Simulation summary

We ran r2SCAN meta-GGA on W on the Nb site (8-fold site) in NaNb3O8 (space group Ibam, No. 72) (1/6 substitution) and found that its a-axis lattice constant is 7.334 Å, its b lattice parameter is 10.30 Å, its c lattice constant is 7.028 Å, its doped-site bond distance d_avg, averaged over the 8 nearest neighbours is 2.053 Å and its volumetric strain based on volume per atom is -0.803 %.

When CoCu2Al4 (space group C2/m, No. 12) is calculated with r2SCAN meta-GGA, the a-axis lattice constant is 8.333 Å, the b lattice parameter is 2.779 Å, the c lattice constant is 8.001 Å, the ρ is 5.277 g/cc, the mean distance to the closest neighbouring atom is 2.526 Å and the angle between the a and c axes of the conventional cell is 93.09 deg.